First-principles data

When ordered Ge$_{0.5}$Si$_{2.5}$N$_{4}$ (I-4) ((001) biaxial strain, ε = +2%) is calculated with MACE-MPA-0 (machine-learned potential), the strain energy per atom is 8.659 meV/atom and the mean in-plane normal stress in the tension-positive convention is 6.906 GPa.